crystal; space group; case; functional; remark; result
clean (110) surface of molybdenum; -; "reaction BuNH2 → C4H10N* + H* (by C-H scission; BuNH2 = butylamine), 1.12 nm² cell"; r²SCAN+rVV10; not checked against measurements; ΔE_rxn (separated reactants → adsorbed products) -2.13 eV
gaseous NbOCl3⁺; -; doublet, cation of: trichlorooxoniobium; ωB97X-D3(BJ); -; "Nb–O distance 1.858 Å; shortest central atom–ligand distance d(Nb–Cl) 2.187 Å; maximum centre-to-ligand Nb–Cl distance 2.193 Å; θ_min(Cl–Nb–Cl) 109 °; maximum Cl-Nb-Cl angle 112 °; minimum Cl-Nb-O angle 105 °"
TiN; Fm-3m; under a constant hydrostatic pressure of 8 GPa, in tension along [111], other stresses relaxed, stress and strain counted from the hydrostatic state; r2SCAN; past the first instability in r2SCAN; "transverse strain along [1-10] at 20% tensile strain -3.6 %; transverse strain along [1-10] at 22.5% tensile strain -3.8 %; transverse strain along [1-10] at 25% tensile strain -4.0 %; transverse strain along [1-10] at 27.5% tensile strain -4.2 %; transverse strain along [1-10] at 30% tensile strain -4.3 %; transverse strain along [1-10] at 32.5% tensile strain -4.4 %"
the reaction IrF5* → IrF4* + F* on Ir(211); -; -; harmonic transition-state theory on RPBE//rev-vdW-DF2; -; "base-10 logarithm of the forward reaction rate constant in s⁻¹ at 200 °C 11.3; base-10 logarithm of the forward reaction rate constant in s⁻¹ at 300 °C 11.6; base-10 logarithm of the forward reaction rate constant in s⁻¹ at 400 °C 11.8; log10(k_rev/s⁻¹) at 300 °C, per site at unit coverages 0.1"
amorphous 4:2:3 indium-gallium-zinc oxide; -; "O atom (bonded to 2 In and 1 Ga; 3.17 Å from the defect) at an O vacancy (charge +2; the missing O was bonded to 1 In, 1 Ga and 1 Zn; nearest metals Zn at 2.2 Å, In at 2.2 Å, Ga at 2.3 Å, Zn at 3.3 Å and In at 3.4 Å)"; LAK on r²SCAN geometries; "such values missed their lab check; a learned potential made the glass"; nuclear quadrupole coupling constant C_Q of ¹⁷O 4.97 MHz
gas-phase dissociation Ir(MeCp)(C4H6) → Ir(C4H6) + MeCp; -; ligand: butadiene; ωB97M-V//ωB97X-D3(BJ); not checked against measurements; bond cleavage energy at 0 K 5.54 eV
(10-10)-oriented GaN with one Ga–OH bond per surface Ga and one N–H bond per surface N; -; etch step *Ga + *NH + HCl(g) + H2O(g) → *Ga-Cl + *NH-H + H2O(g) (HCl splitting its H-Cl bond over Ga and NH, with H2O as the proton's relay), 0.99 nm² cell; transition-state theory on HSE06-D3(BJ)//r²SCAN+rVV10; "not checked against measurements; the products lie above the transition state"; "base-10 logarithm of the first-order rate constant in s⁻¹ for reaction of the adsorbed reactant at 25 °C -18.4; base-10 logarithm of the first-order rate constant in s⁻¹ for reaction of the adsorbed reactant at 250 °C -5.8; base-10 logarithm of the first-order rate constant in s⁻¹ for reaction of the adsorbed reactant at 600 °C 0.7"
otherwise H-covered Si(110); -; reaction Ge2H6(g) → GeH3* + GeH3* (dissociative adsorption) at two top atoms that surface each other across a trough (bare Si and bare Si), 1.25 nm² cell; ωB97M-V//r²SCAN+rVV10; not checked against measurements; energy change on going from the separated reactants to the product -2.76 eV
the reaction CH3N(C)CH2* → CH3N(C)CH* + H* on Rh(111); -; -; optB88-vdW//rev-vdW-DF2; not checked against measurements; reaction energy for separately adsorbed reactants and products 0.19 eV
the reaction CH3C(O)O* + O* → CH2C(O)O* + OH* on Ru(10-15); -; -; harmonic transition-state theory on RPBE//rev-vdW-DF2; the barrier may be too low, as DFT didn't follow the whole path; "log10 k_fwd (s⁻¹ per site, unit coverages) at 200 °C -11.0; log10 k_fwd (s⁻¹ per site, unit coverages) at 300 °C -7.0; log10 k_fwd (s⁻¹ per site, unit coverages) at 400 °C -4.3; log10(k_rev/s⁻¹) at 300 °C, per site at unit coverages 2.2"
an isolated pair of neutral Rh and Pt atoms; -; lowest electronic state found; scalar-relativistic r²SCAN; -; "splitting between the two lowest-energy electron configurations found (R = 2 Å) 0.48 eV; splitting between the two lowest-energy electron configurations found (R = 2.2 Å) 0.21 eV"
α-cristobalite SiO2(101) with 4.9 single silanols per nm²; -; "reaction O-SiCl3* + H2O + H2O → O-SiCl2(OH)* + HCl + H2O (co-reactant's ligand exchange; following O-H* + SiCl4 → O-SiCl3* + HCl; the grafted Si is bonded to one O of the surface), 1.63 nm² cell"; ωB97M-V//r²SCAN+rVV10 with a CCSD(T) cluster correction; "r2SCAN+rVV10 missed its lab check on barriers; a higher saddle may lie on the way"; "activation energy with respect to the adsorbed reactant 0.76 eV; ΔE_TS with reactants at infinite separation as reference -0.60 eV; reverse activation energy from an intermediate 0.53 eV; effective energy barrier including the desorption step (largest climb from any state to any later state) 1.21 eV"
O on S's site in free-standing monolayer GaS; -; -; HSE06; "a lower bound, as the guest's own compounds aren't counted; not checked against measurements"; "ΔE_f, neutral charge state, Ga-rich, O supplied by O2 gas -2.68 eV; ΔE_f, neutral charge state, S-rich, O supplied by O2 gas -1.14 eV"
the gas-phase dissociative ionization e⁻ + SeI3 → SeI2⁺ + I + 2 e⁻; -; -; ωB97M-V//ωB97X-D3(BJ); not checked against measurements; thermochemical onset at 0 K 8.72 eV
reaction Al(hfac)I2* → Al(hfac)I* + I* on Al-terminated θ-CuAl2(001); -; hfac: hexafluoroacetylacetonate; RPBE//rev-vdW-DF2; "an earlier saddle may be higher; the top lies below the separated reactants or products"; E_TS − E(gas-phase reactant) -1.14 eV
Lu5Si3C; P6_3/mcm, hexagonal; r2SCAN structure; PBEsol + Boltzmann transport with a constant mean free path; "the same calculation in r2SCAN missed its lab check; so anisotropic that a polycrystal's value can lie far from the mean"; "n_H(295 K) from the magnitude of the mean Hall coefficient 2.20 ×10²² cm⁻³; μ_Hall/ℓ (T = 295 K, MFP ℓ in nm) 1.13 cm² V⁻¹ s⁻¹"